formula; space group; method; bulk modulus [GPa]
cubic NH₄F; P4̄3m; r2SCAN+rVV10; 57
tetragonal GaIn₂MgBa; I4̄m2; r2SCAN; 40
Ba2ZnAsP; Pmmn; r2SCAN+rVV10; 44
AgCu2AsTe4; I-42m; r2SCAN+rVV10; 56